wurtzite InN [P63mc], B on In's site, charge +1, 1 unpaired electron, B relaxed off the site, no free-carrier scattering, 1e20 defects/cm³, averaged over directions by r²SCAN + T-matrix and Boltzmann transport (remark: this method missed its lab check on dopants that give free carriers; the defect's scattering is probably a little low; leaves out scattering by the defect's spin or reorientation) -> lattice thermal conductivity at 300 K (with only the defect's force-constant change) 47.2 W/(m K)
4H-SiC [P63mc], Ta on C's site, 4H polytype, quasi-cubic (k) C site, charge +3, Ta relaxed off the site, like an interstitial beside a vacancy, no free-carrier scattering, 1e20 defects/cm³ by r²SCAN + T-matrix and Boltzmann transport (remark: this method missed its lab check on dopants that give free carriers; the defect's scattering is probably a little low) -> lattice thermal conductivity at 300 K (perpendicular to c) 95.4 W/(m K), lattice thermal conductivity at 300 K (along c) 89.9 W/(m K)
wurtzite GaN [P63mc, #186], Na_i, defects of charge +1 at 1×10²⁰ cm⁻³, no scattering by free electrons or holes, mean over crystal directions by PBEsol (partly with r²SCAN force constants) + T-matrix and Boltzmann transport (remark: the same calculation in r2SCAN missed its lab check on dopants that give free carriers; the defect's scattering is probably a little low) -> lattice thermal conductivity at 300 K (free paths limited by boundaries to 20 nm) 15.1 W/(m K), lattice thermal conductivity at 300 K (free paths limited by boundaries to 100 nm) 32.9 W/(m K), lattice thermal conductivity at 300 K (free paths limited by boundaries to 1000 nm) 70.5 W/(m K)
B4 OZn, Ag_Zn, direction-averaged, defect charge -1, carrier-phonon scattering not included by HSE06 (partly with r²SCAN force constants) + T-matrix and Boltzmann transport (remark: the same calculation in r2SCAN missed its lab check on dopants that give free carriers; the defect's scattering is probably a little low) -> lattice thermal conductivity at 300 K (1e17 defects/cm³) 54.0 W/(m K), lattice thermal conductivity at 300 K (1e18 defects/cm³) 52.7 W/(m K), lattice thermal conductivity at 300 K (1e19 defects/cm³) 46.8 W/(m K), lattice thermal conductivity at 300 K (1e20 defects/cm³) 30.5 W/(m K), lattice thermal conductivity at 300 K (1e21 defects/cm³) 11.8 W/(m K)
monoclinic HfO2 [P21/c, #14], Cu_Hf, -2 charge state with 1 unpaired electron, Cu relaxed away from the lattice site, without free-carrier scattering, orientationally averaged by r²SCAN + T-matrix and Boltzmann transport (remark: this method missed its lab check on dopants that give free carriers; the defect's scattering is probably a little low; leaves out scattering by the defect's spin or reorientation; the host's anharmonic force constants fit less well than usual) -> lattice thermal conductivity at 300 K (1e17 defects/cm³) 13.0 W/(m K), lattice thermal conductivity at 300 K (1e18 defects/cm³) 13.0 W/(m K), lattice thermal conductivity at 300 K (1e19 defects/cm³) 12.6 W/(m K), lattice thermal conductivity at 300 K (1e20 defects/cm³) 10.3 W/(m K), lattice thermal conductivity at 300 K (1e21 defects/cm³) 5.28 W/(m K)
α-Ga2O3 [R-3c], Mg on Ga's site, charge +1, no free-carrier scattering, 1e20 defects/cm³, averaged over directions by PBEsol (partly with r²SCAN force constants) + T-matrix and Boltzmann transport (remark: the same calculation in r2SCAN missed its lab check on dopants that give free carriers) -> lattice thermal conductivity at 300 K (with only the defect's mass change) 14.9 W/(m K)
zinc blende AlP, B_i, charge state +1, free-carrier scattering neglected by HSE06 (partly with r²SCAN force constants) + T-matrix and Boltzmann transport (remark: the same calculation in r2SCAN missed its lab check on dopants that give free carriers; the defect's scattering is probably a little low; from a small supercell, whose images affect the defect strongly) -> lattice thermal conductivity at 300 K (1e17 defects/cm³) 105 W/(m K), lattice thermal conductivity at 300 K (1e18 defects/cm³) 102 W/(m K), lattice thermal conductivity at 300 K (1e19 defects/cm³) 86.2 W/(m K), lattice thermal conductivity at 300 K (1e20 defects/cm³) 47.5 W/(m K), lattice thermal conductivity at 300 K (1e21 defects/cm³) 17.4 W/(m K)
diamond (C), Fe_i, 1×10²⁰ cm⁻³ of defects in the +2 charge state, neglecting phonon-carrier scattering by r²SCAN + T-matrix and Boltzmann transport (remark: this method missed its lab check on dopants that give free carriers) -> lattice thermal conductivity at 300 K (with only the defect's force-constant change, as if it had no mass) 418 W/(m K)
bixbyite In2O3 [Ia-3, #206], B_O, q = +5, B displaced from the lattice site on relaxation, similar to a vacancy–interstitial complex, without phonon–carrier scattering by HSE06 (partly with r²SCAN force constants) + T-matrix and Boltzmann transport (remark: the same calculation in r2SCAN missed its lab check on dopants that give free carriers; the defect's scattering is probably a little low; rough, as it's largely extrapolated to long waves) -> lattice thermal conductivity at 300 K (1e21 defects/cm³) 4.18 W/(m K)
rhombohedral GaInO4Zn [R3m, #160], Mn_Zn, orientationally averaged, ordered configuration, 1×10²⁰ cm⁻³ defects in the +1 charge state with 4 unpaired electrons each, without scattering by free carriers by PBEsol (partly with r²SCAN force constants) + T-matrix and Boltzmann transport (remark: the same calculation in r2SCAN missed its lab check on dopants that give free carriers; leaves out scattering by the defect's spin or reorientation; the real, disordered material conducts heat much less well) -> lattice thermal conductivity at 300 K (with only the defect's mass change) 22.6 W/(m K)
ZB AsGa, Au_i, 1×10²⁰ cm⁻³ of defects in the +1 charge state, neglecting phonon-carrier scattering by PBEsol (partly with r²SCAN force constants) + T-matrix and Boltzmann transport (remark: the same calculation in r2SCAN missed its lab check on dopants that give free carriers; the defect's scattering is probably a little low; rough, as an atom is too loosely held to be harmonic) -> lattice thermal conductivity at 300 K (with only the defect's force-constant change, as if it had no mass) 18.0 W/(m K)
α-Al2O3 [R-3c], interstitial Mn, charge +3, 2 unpaired electrons, no free-carrier scattering, 1e20 defects/cm³, averaged over directions by HSE06 (partly with r²SCAN force constants) + T-matrix and Boltzmann transport (remark: the same calculation in r2SCAN missed its lab check on dopants that give free carriers; the defect's scattering is probably a little low; leaves out scattering by the defect's spin or reorientation) -> lattice thermal conductivity at 300 K (with only the defect's force-constant change, as if it had no mass) 28.2 W/(m K)
cubic AsIn [F-43m, #216], W_In, defect charge +1, spin moment 2 μB, concentration 1·10²⁰ cm⁻³, neglecting scattering by free electrons and holes by r²SCAN + T-matrix and Boltzmann transport (remark: this method missed its lab check on dopants that give free carriers; leaves out scattering by the defect's spin or reorientation; the host's gap nearly or wholly closes in this functional) -> lattice thermal conductivity at 300 K (with only the defect's mass change) 18.8 W/(m K)
cubic InP [F-43m, #216], Cr_In, charge state 0, 3 unpaired spins, defect concentration 1e20 cm⁻³ by r²SCAN + T-matrix and Boltzmann transport (remark: this method missed its lab check; leaves out scattering by the defect's spin or reorientation; rough, as its electronic state depends on the k-points) -> lattice thermal conductivity at 300 K (with only the defect's mass change) 40.6 W/(m K), lattice thermal conductivity at 300 K (with only the defect's force-constant change) 15.0 W/(m K)
α-Ge, P_i, 1×10²⁰ cm⁻³ of defects in the -1 charge state, neglecting phonon-carrier scattering by HSE06 (partly with r²SCAN force constants) + T-matrix and Boltzmann transport (remark: the same calculation in r2SCAN missed its lab check on dopants that give free carriers; rough, as its electronic state depends on the k-points; rough, as an atom is too loosely held to be harmonic) -> lattice thermal conductivity at 300 K (free paths limited by boundaries to 20 nm) 6.57 W/(m K), lattice thermal conductivity at 300 K (free paths limited by boundaries to 100 nm) 12.1 W/(m K), lattice thermal conductivity at 300 K (free paths limited by boundaries to 1000 nm) 20.0 W/(m K)
MgO [Fm-3m], Bi on Mg's site, charge +3, no free-carrier scattering, 1e20 defects/cm³ by r²SCAN + T-matrix and Boltzmann transport (remark: this method missed its lab check on dopants that give free carriers) -> lattice thermal conductivity at 300 K (with only the defect's mass change) 41.3 W/(m K)
wurtzite AlN, As_i, zero charge, 1 unpaired e⁻, directional avg. by PBEsol (partly with r²SCAN force constants) + T-matrix and Boltzmann transport (remark: the same calculation in r2SCAN missed its lab check; leaves out scattering by the defect's spin or reorientation; rough, as it's largely extrapolated to long waves) -> lattice thermal conductivity at 300 K (1e21 defects/cm³) 25.6 W/(m K)
cubic SeZn, As_Se, 1×10²⁰ cm⁻³ of defects in the -1 charge state, neglecting phonon-carrier scattering by HSE06 (partly with r²SCAN force constants) + T-matrix and Boltzmann transport (remark: the same calculation in r2SCAN missed its lab check on dopants that give free carriers; the defect's scattering is probably a little low; the change in the bonds probably reaches beyond the atoms calculated) -> lattice thermal conductivity at 300 K (with only the defect's force-constant change) 16.5 W/(m K)
cubic BN [F-43m, #216], Fe_B, defect charge -1, spin moment 4 μB, concentration 1·10²⁰ cm⁻³, neglecting scattering by free electrons and holes by r²SCAN + T-matrix and Boltzmann transport (remark: this method missed its lab check on dopants that give free carriers; the defect's scattering is probably a little low; leaves out scattering by the defect's spin or reorientation) -> lattice thermal conductivity at 300 K (with only the defect's force-constant change) 404 W/(m K)
zinc-blende GeSi [F-43m], Mg on Si's site, ordered model, neutral, 2 unpaired electrons, 1e20 defects/cm³ by HSE06 (partly with r²SCAN force constants) + T-matrix and Boltzmann transport (remark: the same calculation in r2SCAN missed its lab check; leaves out scattering by the defect's spin or reorientation; the change in the bonds probably reaches beyond the atoms calculated; rough, as its electronic state depends on the k-points; the real, disordered material conducts heat much less well) -> lattice thermal conductivity at 300 K (free paths limited by boundaries to 20 nm) 7.34 W/(m K), lattice thermal conductivity at 300 K (free paths limited by boundaries to 100 nm) 13.8 W/(m K), lattice thermal conductivity at 300 K (free paths limited by boundaries to 1000 nm) 23.4 W/(m K)
zinc blende BP [F-43m, #216], Co_i, defect charge +1, spin moment 2 μB, concentration 1·10²⁰ cm⁻³, neglecting scattering by free electrons and holes by r²SCAN + T-matrix and Boltzmann transport (remark: this method missed its lab check on dopants that give free carriers; leaves out scattering by the defect's spin or reorientation) -> lattice thermal conductivity at 300 K (free paths limited by boundaries to 20 nm) 27.5 W/(m K), lattice thermal conductivity at 300 K (free paths limited by boundaries to 100 nm) 61.0 W/(m K), lattice thermal conductivity at 300 K (free paths limited by boundaries to 1000 nm) 103 W/(m K)
rutile SnO2 [P42/mnm], Se on O's site, neutral, Se relaxed off the site, 1e20 defects/cm³ by r²SCAN + T-matrix and Boltzmann transport (remark: this method missed its lab check) -> lattice thermal conductivity at 300 K (perpendicular to c) 27.8 W/(m K), lattice thermal conductivity at 300 K (along c) 40.6 W/(m K)
cubic AlSb, O_i, neutral charge state by r²SCAN + T-matrix and Boltzmann transport (remark: this method missed its lab check; rough, as an atom is too loosely held to be harmonic) -> lattice thermal conductivity at 300 K (1e17 defects/cm³) 62.7 W/(m K), lattice thermal conductivity at 300 K (1e18 defects/cm³) 61.3 W/(m K), lattice thermal conductivity at 300 K (1e19 defects/cm³) 52.0 W/(m K), lattice thermal conductivity at 300 K (1e20 defects/cm³) 25.8 W/(m K), lattice thermal conductivity at 300 K (1e21 defects/cm³) 9.03 W/(m K)
cubic BAs [F-43m], Mo on B's site, neutral, 1 unpaired electron, 1e20 defects/cm³ by HSE06 (partly with r²SCAN force constants) + T-matrix and Boltzmann transport (remark: the same calculation in r2SCAN missed its lab check; leaves out scattering by the defect's spin or reorientation; rough, as its electronic state depends on the k-points) -> lattice thermal conductivity at 300 K (free paths limited by boundaries to 20 nm) 17.6 W/(m K), lattice thermal conductivity at 300 K (free paths limited by boundaries to 100 nm) 42.4 W/(m K), lattice thermal conductivity at 300 K (free paths limited by boundaries to 1000 nm) 73.7 W/(m K)